## ScF3(100) at its sixfold site, ligand transfer F* + TiCl4 → Cl* + TiFCl3, which hands Cl to a top Sc atom (originally bonded to 6 F), 1.62 nm² cell
transition-state theory on r²SCAN+rVV10 results
remark: this method missed its lab check on barriers; a higher saddle may lie on the way; a lower path may exist; the products lie above the transition state
log10 k (k in s⁻¹) at 150 °C, starting from the adsorbed state: 3.8
log10 k (k in s⁻¹) at 250 °C, starting from the adsorbed state: 5.7
log10 k (k in s⁻¹) at 350 °C, starting from the adsorbed state: 6.9

## monoclinic HfO2 (P21/c), Y on Hf's site next to interstitial Cu, charge +1, spin 1/2, about C1 symmetry, nucleus: Hf with 7 O at 2.05 to 2.20 Å and 1 Cu at 2.55 Å, 2.55 Å from the atom with the most spin
HSE06 results
remark: hardly checked against measurements for such a metal; the isotropic part lacks core polarization
smallest-magnitude principal value of the ¹⁷⁷Hf hyperfine tensor: -5.02 MHz
¹⁷⁷Hf HFC principal value Aii (second largest in magnitude): -5.36 MHz
¹⁷⁷Hf HFC principal value Aii (greatest in magnitude): -6.11 MHz

## alpha-Al2O3 (R-3c), C on O's site next to Zn on Al's site, charge 0, spin 1/2, about C1 symmetry, nucleus: Al with 6 O at 1.83 to 1.98 Å, 2.89 Å from the atom with the most spin
DD-PBE0 on HSE06 geometries results
remark: this charge is never the stable one; the isotropic part lacks core polarization
isotropic component of the aluminum-27 hyperfine interaction: 18.8 MHz
²⁷Al dipolar hyperfine coupling b (A∥ = a_iso + 2b): 1.64 MHz

## a-SiO2 surface at a coverage of 4.1 OH/nm², band of the N-C stretch of CH2 bonded to C and N (mixed with the rock of CH3 bonded to C; C-C stretch of CH3 bonded to C; the lower in wavenumber of 2 such; one mode per cell) at the reacting site before the step (O)2Hf(NEtMe)2* + H2O → (O)2Hf(NEtMe)(OH)* + HNEtMe (earlier: Hf(NEtMe)4 binds at O-H and loses NEtMe as HNEtMe, then the grafted group loses NEtMe as HNEtMe to another O-H), cell area 1.5 nm²
r²SCAN+rVV10 results
remark: not checked against measurements; one small patch, and a learned potential made the glass
integrated IR absorption intensity per cell, polarised along the surface normal: 22 km/mol

## α-gallium nitride, substitutional Li impurity at the Ga site paired with a substitutional Sc impurity at the Ga site, charge 0, spin 1, about Cs symmetry, nucleus: Ga with 4 N at 1.93 to 1.96 Å, 1.96 Å from the atom with the most spin, mean of 2 alike
PBEsol on HSE06 geometries results
CQ(⁶⁹Ga): 8.88 MHz
net spin within the atom's Voronoi cell: 0.000 electrons

## TS geometry for migration of atomic hydrogen into the ScSi(010) surface terminated by Sc, axes c < a < b, the most weakly bound atom of an adsorbed layer of 10.3 H atoms/nm² (6 per cell), with the others left on the surface, between its most stable site up to 2.15 Å deep and that 2.15 to 4.3 Å deep
rev-vdW-DF2 results
height of H relative to the top atomic plane of the clean surface: -2.41 Å
d_min(H–Si): 1.68 Å
d_min(H–Sc): 1.93 Å
nearest-neighbor H–H distance between this atom and the rest of the layer: 3.97 Å
H Bader charge: -0.72 e

## second intermediate in the aqueous cleavage of the Si-N bond of Si(OSiH3)2(NH2)-NHSiH3 (a cluster model of silicon oxynitride) by HF with H3PO4, 3 further explicit waters, etchant at 1 mol/L, its parts already together, associative path; at this point: adduct
ωB97M-V/SMD//B3LYP-D4 results
Wiberg bond index of the Si–N bond to the leaving group: 0.44
IAO atomic charge at the Si centre: 1.85 e
q_IAO(leaving N): -0.93 e

## thermal ALD cycle RuH2(PF3)4 / purge / (CH3)2NNH2 / purge for Ru on Ru(0001), doses: 10 Pa for 2 s then 100 Pa for 10 s, with 5 s purges
a mean-field microkinetic model on rev-vdW-DF2 (worse than guessing on published processes) results
remark: this model missed its lab check; unlimited, CVD-like growth from an endless supply of gas; not yet steady
net Ru gain per ALD cycle at a substrate temperature of 300 °C: 0.49 atoms/nm²